Calculated properties

Au_6/SiO2(101) (α-cristobalite, 2.4 OSiMe3 nm⁻², 2.4 OH nm⁻²), no reaction with the surface by r2SCAN+rVV10 (remark: this method missed its lab check; may include a change of the surface itself; an atom lies within the surface; the flat form may be barely stable, or a saddle; the flat form isn't level) -> total energy difference, heaped or upright configuration minus flat-lying configuration -0.40 eV
6-atom Ir cluster on the bare m-WO3(001) surface, no reaction with the surface by PBEsol (remark: the same calculation in r2SCAN+rVV10 missed its lab check) -> total energy difference, heaped or upright configuration minus flat-lying configuration -2.38 eV
α-Al2O3(0001)-supported Nb_6 cluster (bare support), no reaction with the surface by r2SCAN+rVV10 (remark: this method missed its lab check; the flat form isn't level) -> total energy difference, heaped or upright configuration minus flat-lying configuration -0.22 eV
adsorbed In4 cluster on the basal plane of monolayer 1T-HfS2, no reaction with the surface by r2SCAN+rVV10 (remark: this method missed its lab check; a larger cell may hold a lower, longer shape) -> total energy difference, heaped or upright configuration minus flat-lying configuration 0.79 eV
Pt_2/θ-TaN(0001):NH (1 ML, on the next N sites), no reaction with the surface by RPBE (remark: the same calculation in r2SCAN+rVV10 missed its lab check; another search's cluster is lower in this method; rests on an intact structure that is metastable against reacting with the surface; an idealized termination) -> total energy difference, heaped or upright configuration minus flat-lying configuration -1.02 eV
a 5-atom Co cluster on hydroxylated monoclinic HfO2(-111), with 2.3 terminal OH and 2.3 bridging OH per nm², unreacted with the surface by rev-vdW-DF2 (remark: the same calculation in r2SCAN+rVV10 missed its lab check) -> total energy difference, heaped or upright configuration minus flat-lying configuration -0.07 eV
4-atom Mg cluster adsorbed on Si(111) whose top Si atoms each carry one CH3, no reaction with the surface by HSE06+D3(BJ)//r2SCAN+rVV10 (remark: the same calculation in r2SCAN+rVV10 missed its lab check) -> total energy difference, heaped or upright configuration minus flat-lying configuration -0.30 eV
5-atom Au cluster on the bare RuAl(110) surface, no reaction with the surface by PBEsol (remark: the same calculation in r2SCAN+rVV10 missed its lab check) -> total energy difference, heaped or upright configuration minus flat-lying configuration 0.29 eV
Re_2 on β-Si3N4(10-10) (4.5 NH2 nm⁻² and 4.5 NH nm⁻²), no reaction with the surface by HSE06+D3(BJ)//r2SCAN+rVV10 (remark: the same calculation in r2SCAN+rVV10 missed its lab check; may include a change of the surface itself; the flat form isn't level) -> total energy difference, heaped or upright configuration minus flat-lying configuration 0.11 eV
Fe_4 cluster on the clean W-terminated WC(0001) surface, no reaction with the surface by RPBE (remark: the same calculation in r2SCAN+rVV10 missed its lab check) -> total energy difference, heaped or upright configuration minus flat-lying configuration 1.24 eV
3-atom zinc cluster on the (100) surface of copper, no reaction with the surface by r2SCAN+rVV10 (remark: this method missed its lab check) -> total energy difference, heaped or upright configuration minus flat-lying configuration 1.29 eV